DFT results

S substituting for Si at the metastable form of the coincidence interface of Si-terminated NiSi2(111) with O-terminated α-quartz SiO2(0001), one solute atom per 0.88 nm², matched at 7:4 surface cells, rotated by 19.1°, SiO2 strained by 2.4% and 2.4% / RPBE (remark: not checked against measurements; an idealized interface, with no sites tried inside the SiO2; the partner has distorted; the clean interface may be only metastable; the two sides sheared, so it depends on the coverage; the solute relaxes over 1 Å off that site) / E_seg at the most stable segregation site, relative to a substitutional site in bulk NiSi2 (negative if bound): -1.42 eV